Simulation summary

Formula  Symmetry  Case  Theory  Formation energy [eV]
CdCu₂O₄  I4₁/a, No. 88  v_{O}[0], O-rich  DFT (r2SCAN)  1.90